Computed values

TM gives orthorhombic Ag$_{2}$BiCa$_{2}$Sb in Pmc2$_{1}$ (remark: doubtful: it includes the strain energy of another functional's geometry) an energy of mixing from CaAgSb and CaAgBi in the Pnma structure of 2.362 meV/atom.
TM gives Ca4Ag4BiSb3 in Pm (remark: doubtful: it includes the strain energy of another functional's geometry) an energy of mixing from CaAgSb and CaAgBi in the Pnma structure of 1.892 meV/atom.